Relaxed structures from a DFT study of interstitial V at the Frank partial of interstitial type in Si (Fd-3m)

They can include metastable forms and reference structures, such as a clean host or a free molecule. Learned potentials proposed many of the starting structures, and made any amorphous part.

The defect in the dipole's cell (Si624V, net moment 3 μB), relaxed in r2SCAN:
625
Lattice="20.0514 -20.3168 -0.0005 20.2121 20.3168 -0.0013 0 0 15.3992" pbc="T T T"
Si 25.356 -12.4 0.014
Si 25.367 -10.059 0.047
Si 18.645 -9.761 0.016
Si 14.116 -9.16 0.005
Si 20.893 -9.016 0.033
Si 14.133 -6.769 0.04
Si 25.567 6.784 0.033
Si 18.799 9.019 0.032
Si 25.582 9.178 -0.003
Si 21.047 9.769 0.011
Si 14.331 12.405 0.02
Si 27.652 -9.534 0.086
Si 27.645 -7.157 0.095
Si 20.913 -6.666 0.066
Si 29.914 -6.594 0.09
Si 23.189 -5.983 0.081
Si 16.367 -5.898 0.061
Si 29.939 -4.214 0.117
Si 23.226 -3.607 0.111
Si 16.381 -3.518 0.108
Si 25.508 -2.911 0.132
Si 11.799 -2.811 0.116
Si 18.659 -2.739 0.113
Si 21.041 2.748 0.11
Si 27.885 2.844 0.084
Si 23.322 3.528 0.099
Si 16.454 3.603 0.127
Si 23.333 5.909 0.053
Si 16.497 5.979 0.089
Si 9.778 6.557 0.122
Si 18.776 6.668 0.067
Si 12.044 7.136 0.107
Si 12.04 9.516 0.086
Si 14.321 10.058 0.052
Si 25.446 -0.488 0.21
Si 18.71 -0.367 0.172
Si 20.985 0.375 0.163
Si 14.168 2.892 0.157
Si 9.76 4.162 0.17
Si 27.664 0.318 0.261
Si 14.177 0.471 0.269
Si 11.916 -0.296 0.42
Si 8.3 -1.34 1.474
Si 6.012 -1.136 1.602
Si 31.279 1.378 1.563
Si 33.644 -1.107 1.736
Si 5.955 1.125 1.66
Si 33.587 1.157 1.683
Si 3.845 1.954 1.748
Si 22.082 18.347 1.741
Si 19.746 -19.148 1.765
Si 6.385 -4.767 1.841
Si 8.503 -3.634 1.84
Si 35.775 -1.928 1.785
Si 37.812 1.98 1.754
Si 31.202 3.692 1.847
Si 33.32 4.807 1.849
Si 22.129 16.006 1.838
Si 19.935 19.158 1.766
Si 24.119 -16.063 1.873
Si 17.561 -15.995 1.85
Si 19.755 -15.207 1.863
Si 26.442 -13.256 1.939
Si 13.085 -13.188 1.876
Si 19.75 -12.877 1.901
Si 15.268 -12.222 1.895
Si 21.983 -12.154 1.918
Si 15.275 -9.867 1.927
Si 10.809 -9.569 1.894
Si 17.503 -9.015 1.945
Si 10.855 -7.191 1.887
Si 33.331 -4.72 1.896
Si 35.622 -4.238 1.873
Si 6.363 4.736 1.897
Si 28.844 7.218 1.891
Si 22.196 9.029 1.939
Si 28.888 9.597 1.891
Si 24.424 9.887 1.919
Si 17.703 12.154 1.917
Si 24.431 12.245 1.885
Si 19.938 12.883 1.896
Si 26.612 13.225 1.866
Si 13.244 13.266 1.947
Si 19.934 15.215 1.857
Si 28.738 -10.447 2.017
Si 22 -9.822 1.955
Si 24.272 -9.204 1.974
Si 30.998 -7.512 2.009
Si 24.283 -6.847 2.002
Si 17.518 -6.655 1.982
Si 26.556 -6.243 2.019
Si 12.977 -6.029 1.969
Si 19.779 -5.883 1.996
Si 26.581 -3.852 2.046
Si 12.967 -3.593 2.031
Si 19.812 -3.519 2.034
Si 28.845 -3.259 2.021
Si 22.099 -2.791 2.044
Si 15.228 -2.736 2.041
Si 24.482 2.742 2.027
Si 19.888 3.527 2.032
Si 26.748 3.6 2.023
Si 19.919 5.891 1.994
Si 26.728 6.042 1.961
Si 13.11 6.203 2.036
Si 22.182 6.666 1.975
Si 15.389 6.826 2.011
Si 8.694 7.491 2.032
Si 15.409 9.19 1.977
Si 17.684 9.818 1.954
Si 10.956 10.428 2.014
Si 28.761 -0.77 2.063
Si 22.122 -0.414 2.094
Si 24.387 0.344 2.137
Si 17.573 0.421 2.108
Si 17.599 2.798 2.054
Si 10.793 3.154 2.13
Si 13.073 3.796 2.073
Si 15.306 -0.341 2.166
Si 10.877 0.717 2.421
Si 8.826 -0.07 3.336
Si 5.032 -1.927 3.549
Si 30.854 0.346 3.589
Si 7.154 1.595 3.58
Si 34.649 1.951 3.592
Si 20.759 -18.344 3.693
Si 32.454 -1.532 3.687
Si 2.877 -1.16 3.655
Si 36.828 -1.137 3.686
Si 2.844 1.153 3.671
Si 36.805 1.177 3.666
Si 18.916 18.356 3.692
Si 20.832 -16.003 3.784
Si 23.048 -15.267 3.801
Si 16.471 -15.223 3.781
Si 23.076 -12.954 3.841
Si 16.434 -12.901 3.816
Si 18.646 -12.097 3.83
Si 11.957 -10.221 3.821
Si 9.706 -6.538 3.803
Si 5.18 -4.216 3.757
Si 9.726 -4.149 3.788
Si 32.232 -3.869 3.819
Si 7.446 3.88 3.819
Si 30 4.19 3.806
Si 34.512 4.244 3.771
Si 29.996 6.575 3.81
Si 32.131 7.734 3.806
Si 25.583 9.179 3.846
Si 27.741 10.253 3.816
Si 21.05 12.11 3.823
Si 27.784 12.617 3.795
Si 23.262 12.919 3.806
Si 16.612 12.961 3.838
Si 23.225 15.241 3.767
Si 16.641 15.275 3.799
Si 18.857 16.013 3.778
Si 25.355 -12.401 3.865
Si 25.366 -10.06 3.899
Si 18.649 -9.756 3.867
Si 27.651 -9.536 3.94
Si 14.119 -9.158 3.856
Si 20.897 -9.011 3.883
Si 27.627 -7.155 3.948
Si 14.134 -6.767 3.89
Si 20.921 -6.659 3.918
Si 23.2 -5.975 3.931
Si 16.369 -5.896 3.911
Si 27.957 2.803 3.936
Si 23.326 3.526 3.945
Si 23.335 5.908 3.902
Si 16.497 5.979 3.938
Si 18.776 6.668 3.916
Si 25.569 6.785 3.88
Si 18.799 9.019 3.881
Si 12.039 9.517 3.939
Si 21.047 9.769 3.86
Si 14.321 10.057 3.9
Si 14.333 12.402 3.867
Si 29.9 -6.624 3.957
Si 29.925 -4.261 3.954
Si 23.249 -3.596 3.963
Si 16.383 -3.517 3.958
Si 25.537 -2.892 3.976
Si 11.799 -2.811 3.966
Si 18.661 -2.738 3.963
V 29.726 -1.712 3.969
Si 25.591 -0.467 4.041
Si 18.715 -0.366 4.024
Si 20.991 0.375 4.015
Si 21.045 2.748 3.958
Si 14.168 2.892 4.006
Si 16.454 3.603 3.976
Si 9.758 4.162 4.02
Si 9.777 6.558 3.973
Si 12.042 7.136 3.957
Si 27.897 0.267 4.135
Si 14.176 0.471 4.119
Si 11.915 -0.296 4.271
Si 8.297 -1.339 5.323
Si 6.009 -1.136 5.452
Si 5.952 1.125 5.51
Si 31.555 1.505 5.502
Si 19.747 -19.146 5.614
Si 35.843 -1.942 5.617
Si 33.736 -1.101 5.572
Si 33.797 1.166 5.554
Si 3.842 1.954 5.598
Si 37.814 1.984 5.604
Si 22.081 18.349 5.589
Si 19.933 19.159 5.613
Si 24.118 -16.064 5.723
Si 17.564 -15.991 5.701
Si 19.759 -15.203 5.713
Si 13.102 -13.166 5.731
Si 15.282 -12.209 5.748
Si 10.81 -9.568 5.745
Si 10.855 -7.19 5.738
Si 6.384 -4.766 5.691
Si 33.326 -4.722 5.748
Si 35.624 -4.243 5.722
Si 8.502 -3.634 5.689
Si 31.23 3.767 5.737
Si 6.362 4.736 5.747
Si 33.347 4.837 5.714
Si 28.842 7.222 5.741
Si 28.887 9.6 5.741
Si 24.431 12.245 5.734
Si 19.938 12.883 5.745
Si 26.612 13.225 5.715
Si 19.935 15.214 5.706
Si 22.129 16.007 5.687
Si 26.442 -13.256 5.79
Si 19.756 -12.871 5.752
Si 21.99 -12.146 5.769
Si 15.281 -9.857 5.778
Si 22.009 -9.811 5.805
Si 24.284 -9.187 5.826
Si 17.508 -9.009 5.796
Si 17.522 -6.649 5.832
Si 12.977 -6.029 5.819
Si 19.784 -5.878 5.846
Si 26.758 3.592 5.845
Si 19.92 5.892 5.843
Si 26.731 6.038 5.801
Si 22.183 6.666 5.823
Si 22.197 9.029 5.788
Si 15.409 9.19 5.827
Si 17.684 9.819 5.803
Si 24.424 9.887 5.767
Si 17.703 12.155 5.766
Si 13.248 13.265 5.788
Si 28.739 -10.446 5.87
Si 31.002 -7.51 5.88
Si 24.301 -6.825 5.855
Si 26.579 -6.208 5.879
Si 26.601 -3.803 5.906
Si 12.967 -3.593 5.881
Si 19.818 -3.515 5.882
Si 22.108 -2.788 5.891
Si 15.228 -2.736 5.891
Si 22.159 -0.412 5.931
Si 24.494 2.741 5.867
Si 17.6 2.798 5.903
Si 19.89 3.528 5.88
Si 13.072 3.796 5.922
Si 13.109 6.203 5.886
Si 15.389 6.826 5.86
Si 8.694 7.492 5.883
Si 10.957 10.43 5.868
Si 28.875 -3.192 5.974
Si 15.307 -0.341 6.016
Si 24.441 0.342 5.952
Si 17.575 0.421 5.957
Si 10.792 3.154 5.979
Si 28.93 -0.713 6.204
Si 10.874 0.717 6.271
Si 8.823 -0.069 7.186
Si 30.909 0.136 7.254
Si 5.03 -1.926 7.399
Si 7.149 1.594 7.431
Si 20.756 -18.343 7.547
Si 32.546 -1.561 7.494
Si 2.874 -1.159 7.506
Si 36.847 -1.14 7.542
Si 2.842 1.154 7.523
Si 36.867 1.173 7.549
Si 34.735 1.964 7.49
Si 18.93 18.352 7.548
Si 20.833 -16.001 7.634
Si 16.484 -15.215 7.636
Si 5.18 -4.215 7.607
Si 9.725 -4.148 7.637
Si 34.532 4.252 7.631
Si 27.782 12.618 7.645
Si 23.225 15.241 7.616
Si 18.86 16.01 7.629
Si 23.05 -15.264 7.651
Si 23.08 -12.95 7.691
Si 16.442 -12.894 7.67
Si 25.359 -12.394 7.715
Si 18.653 -12.092 7.682
Si 11.956 -10.22 7.673
Si 25.373 -10.051 7.749
Si 18.653 -9.753 7.718
Si 14.119 -9.157 7.706
Si 20.901 -9.007 7.734
Si 14.134 -6.767 7.741
Si 9.705 -6.537 7.653
Si 32.257 -3.856 7.671
Si 7.445 3.879 7.669
Si 29.971 4.205 7.666
Si 23.336 5.907 7.749
Si 29.985 6.587 7.667
Si 25.571 6.781 7.724
Si 32.128 7.736 7.657
Si 18.799 9.02 7.73
Si 25.583 9.176 7.693
Si 21.047 9.769 7.709
Si 14.321 10.057 7.749
Si 27.739 10.254 7.666
Si 21.05 12.11 7.673
Si 14.334 12.402 7.715
Si 23.262 12.92 7.655
Si 16.613 12.959 7.689
Si 16.642 15.273 7.65
Si 27.658 -9.522 7.789
Si 27.654 -7.139 7.8
Si 20.923 -6.657 7.768
Si 29.921 -6.565 7.811
Si 23.201 -5.97 7.784
Si 16.37 -5.896 7.761
Si 29.953 -4.171 7.845
Si 23.243 -3.594 7.818
Si 16.385 -3.516 7.807
Si 25.527 -2.888 7.839
Si 11.798 -2.811 7.815
Si 18.664 -2.737 7.811
Si 21.049 2.748 7.804
Si 27.917 2.829 7.788
Si 23.33 3.524 7.787
Si 16.454 3.603 7.824
Si 16.497 5.979 7.787
Si 9.778 6.557 7.823
Si 18.776 6.668 7.765
Si 12.043 7.135 7.808
Si 12.04 9.516 7.791
Si 25.547 -0.466 7.917
Si 18.725 -0.365 7.868
Si 21.008 0.375 7.853
Si 14.168 2.891 7.855
Si 9.758 4.161 7.87
Si 27.822 0.295 8.034
Si 14.175 0.471 7.967
Si 11.914 -0.296 8.119
Si 8.294 -1.339 9.173
Si 31.424 1.383 9.233
Si 6.005 -1.136 9.304
Si 33.75 -1.101 9.417
Si 5.948 1.125 9.362
Si 33.706 1.161 9.36
Si 22.086 18.347 9.444
Si 19.769 -19.148 9.483
Si 6.383 -4.765 9.541
Si 8.502 -3.633 9.539
Si 35.853 -1.944 9.47
Si 3.838 1.954 9.451
Si 37.843 1.984 9.485
Si 22.13 16.005 9.538
Si 19.94 19.157 9.471
Si 24.118 -16.064 9.573
Si 17.572 -15.99 9.556
Si 19.764 -15.2 9.566
Si 26.443 -13.254 9.639
Si 13.088 -13.193 9.579
Si 19.76 -12.869 9.603
Si 15.271 -12.222 9.596
Si 21.993 -12.143 9.619
Si 15.276 -9.867 9.628
Si 10.808 -9.566 9.596
Si 17.504 -9.014 9.645
Si 10.854 -7.189 9.588
Si 33.332 -4.728 9.597
Si 35.627 -4.245 9.574
Si 31.204 3.678 9.558
Si 6.363 4.737 9.597
Si 33.321 4.801 9.559
Si 28.837 7.23 9.597
Si 22.196 9.029 9.636
Si 28.884 9.605 9.595
Si 24.423 9.887 9.615
Si 17.704 12.154 9.616
Si 24.43 12.245 9.583
Si 19.939 12.882 9.595
Si 26.611 13.227 9.565
Si 13.251 13.262 9.64
Si 19.936 15.213 9.558
Si 28.741 -10.444 9.717
Si 22.012 -9.808 9.655
Si 24.288 -9.183 9.675
Si 31.002 -7.502 9.721
Si 24.308 -6.819 9.704
Si 17.519 -6.653 9.682
Si 26.589 -6.202 9.727
Si 12.976 -6.028 9.668
Si 19.781 -5.88 9.696
Si 12.967 -3.592 9.73
Si 19.813 -3.517 9.733
Si 22.101 -2.788 9.744
Si 15.228 -2.736 9.739
Si 24.479 2.746 9.723
Si 19.889 3.528 9.726
Si 26.739 3.606 9.706
Si 19.919 5.892 9.691
Si 26.724 6.047 9.656
Si 13.111 6.2 9.735
Si 22.182 6.666 9.67
Si 15.389 6.826 9.709
Si 8.695 7.493 9.732
Si 15.41 9.19 9.676
Si 17.685 9.818 9.653
Si 10.957 10.437 9.716
Si 26.628 -3.794 9.752
Si 28.908 -3.154 9.794
Si 22.139 -0.411 9.788
Si 24.412 0.348 9.821
Si 17.575 0.421 9.799
Si 17.6 2.798 9.75
Si 10.793 3.153 9.829
Si 13.073 3.795 9.771
Si 15.308 -0.341 9.861
Si 28.849 -0.71 10.06
Si 10.877 0.716 10.119
Si 8.826 -0.07 11.034
Si 30.863 0.09 11.071
Si 5.029 -1.926 11.253
Si 32.533 -1.577 11.324
Si 7.154 1.594 11.278
Si 34.654 1.945 11.314
Si 20.764 -18.344 11.414
Si 2.872 -1.16 11.363
Si 36.842 -1.141 11.398
Si 2.848 1.152 11.383
Si 36.808 1.172 11.385
Si 18.927 18.354 11.403
Si 20.836 -16.001 11.487
Si 23.051 -15.264 11.502
Si 16.473 -15.224 11.483
Si 23.08 -12.951 11.541
Si 16.434 -12.902 11.518
Si 18.647 -12.097 11.531
Si 11.955 -10.226 11.521
Si 9.705 -6.536 11.502
Si 5.181 -4.215 11.458
Si 9.726 -4.147 11.487
Si 32.246 -3.869 11.517
Si 7.446 3.879 11.518
Si 29.971 4.176 11.498
Si 34.517 4.238 11.476
Si 29.989 6.567 11.507
Si 32.124 7.728 11.504
Si 25.579 9.182 11.544
Si 27.736 10.259 11.517
Si 21.049 12.109 11.524
Si 27.781 12.621 11.495
Si 23.262 12.918 11.506
Si 16.614 12.958 11.54
Si 23.226 15.24 11.468
Si 16.644 15.272 11.501
Si 18.86 16.011 11.48
Si 25.359 -12.395 11.565
Si 25.373 -10.053 11.598
Si 18.65 -9.757 11.567
Si 27.657 -9.525 11.638
Si 14.116 -9.161 11.555
Si 20.898 -9.01 11.583
Si 27.653 -7.144 11.647
Si 14.132 -6.77 11.59
Si 20.921 -6.659 11.617
Si 23.2 -5.973 11.632
Si 16.366 -5.898 11.61
Si 27.902 2.827 11.642
Si 23.317 3.529 11.64
Si 23.33 5.91 11.6
Si 16.497 5.98 11.637
Si 18.777 6.668 11.615
Si 25.562 6.789 11.575
Si 18.799 9.019 11.581
Si 12.041 9.513 11.635
Si 21.048 9.768 11.56
Si 14.322 10.055 11.599
Si 14.335 12.4 11.565
Si 29.918 -6.567 11.655
Si 29.933 -4.171 11.687
Si 23.243 -3.597 11.664
Si 16.379 -3.518 11.657
Si 25.531 -2.89 11.684
Si 11.799 -2.811 11.665
Si 18.656 -2.739 11.66
Si 18.708 -0.366 11.716
Si 20.981 0.376 11.701
Si 21.038 2.749 11.655
Si 14.169 2.891 11.705
Si 16.456 3.603 11.675
Si 9.759 4.161 11.719
Si 9.778 6.556 11.671
Si 12.044 7.134 11.655
Si 25.524 -0.467 11.779
Si 14.178 0.471 11.816
Si 27.787 0.303 11.904
Si 11.917 -0.296 11.968
Si 8.3 -1.339 13.023
Si 31.361 1.346 13.087
Si 6.012 -1.136 13.153
Si 5.96 1.125 13.212
Si 33.653 1.153 13.21
Si 19.733 -19.148 13.329
Si 35.828 -1.942 13.32
Si 33.717 -1.109 13.264
Si 3.852 1.954 13.302
Si 37.794 1.978 13.327
Si 22.075 18.349 13.299
Si 19.925 19.157 13.329
Si 24.12 -16.063 13.423
Si 17.564 -15.995 13.402
Si 19.758 -15.205 13.414
Si 13.081 -13.202 13.426
Si 15.264 -12.228 13.444
Si 10.808 -9.568 13.443
Si 10.854 -7.19 13.437
Si 6.384 -4.765 13.392
Si 33.328 -4.732 13.444
Si 35.622 -4.245 13.422
Si 8.503 -3.633 13.389
Si 31.19 3.654 13.401
Si 6.364 4.736 13.446
Si 33.308 4.789 13.404
Si 28.839 7.222 13.437
Si 28.885 9.6 13.439
Si 24.43 12.244 13.435
Si 19.937 12.883 13.447
Si 26.611 13.227 13.416
Si 19.935 15.214 13.408
Si 22.129 16.006 13.388
Si 26.443 -13.256 13.488
Si 19.754 -12.874 13.452
Si 21.988 -12.147 13.468
Si 15.272 -9.872 13.477
Si 22.008 -9.813 13.504
Si 24.283 -9.188 13.524
Si 17.5 -9.018 13.494
Si 17.515 -6.657 13.531
Si 12.976 -6.029 13.518
Si 19.776 -5.885 13.544
Si 26.723 3.616 13.55
Si 19.918 5.892 13.543
Si 26.719 6.052 13.503
Si 22.181 6.666 13.524
Si 22.196 9.029 13.488
Si 15.41 9.191 13.528
Si 17.685 9.818 13.504
Si 24.424 9.886 13.469
Si 17.702 12.155 13.469
Si 13.248 13.258 13.489
Si 28.739 -10.449 13.565
Si 31.001 -7.515 13.559
Si 24.302 -6.826 13.553
Si 26.583 -6.212 13.574
Si 26.617 -3.805 13.6
Si 12.966 -3.593 13.58
Si 19.806 -3.521 13.58
Si 28.899 -3.172 13.644
Si 22.091 -2.793 13.589
Si 15.227 -2.736 13.59
Si 22.105 -0.415 13.632
Si 24.465 2.746 13.572
Si 17.599 2.798 13.602
Si 19.888 3.528 13.58
Si 13.073 3.796 13.621
Si 13.111 6.202 13.584
Si 15.389 6.826 13.56
Si 8.695 7.49 13.581
Si 10.957 10.428 13.56
Si 15.306 -0.341 13.714
Si 24.362 0.347 13.661
Si 17.572 0.421 13.654
Si 10.794 3.154 13.678
Si 28.806 -0.724 13.902
Si 10.879 0.717 13.969
Si 8.83 -0.071 14.885
Si 30.802 0.063 14.957
Si 5.034 -1.926 15.1
Si 7.159 1.594 15.131
Si 20.761 -18.345 15.247
Si 32.496 -1.581 15.176
Si 2.879 -1.16 15.208
Si 2.846 1.153 15.223
Si 36.768 1.171 15.24
Si 34.601 1.936 15.175
Si 20.832 -16.003 15.334
Si 16.469 -15.228 15.33
Si 5.18 -4.215 15.308
Si 9.726 -4.148 15.337
Si 36.803 -1.142 15.258
Si 29.968 4.183 15.341
Si 34.511 4.234 15.32
Si 27.783 12.616 15.345
Si 23.225 15.24 15.318
Si 18.857 16.013 15.329
Si 18.898 18.357 15.258
Si 23.049 -15.266 15.35
Si 23.077 -12.954 15.39
Si 16.429 -12.906 15.365
Si 18.642 -12.101 15.379
Si 11.955 -10.224 15.369
Si 9.706 -6.538 15.352
Si 32.243 -3.878 15.366
Si 7.447 3.88 15.368
Si 29.987 6.571 15.353
Si 32.123 7.73 15.352
Si 27.74 10.253 15.366
Si 21.05 12.11 15.374
Si 23.262 12.919 15.356
Si 16.61 12.961 15.391
Si 16.642 15.276 15.35
